| compound | space group | system | method | remark | result |
|---|---|---|---|---|---|
| ordered In0.5Al0.5Se | P-1 | - | HSE06 | - | calculated band gap 0.91 eV |
| Bi6SeS5Te3 | Cm | - | vdW-DF2 | doubtful: it includes the strain energy of another functional's geometry | mixing energy relative to Bi2Se2Te and Bi2S2Te in the R3m structure -2.269 meV atom⁻¹ |
| Sc6CuTe2 | P-62m | neutral Sc vacancy (11-fold site), 27-atom cell | HSE06 | - | density of states N(E) averaged over approximately EF ± 0.4 eV 0.763 states/eV per atom |
| La4InCl5 | P-1 | - | PBEsol | - | density of states N(E) averaged over approximately EF ± 0.4 eV 0.537 states/eV per atom |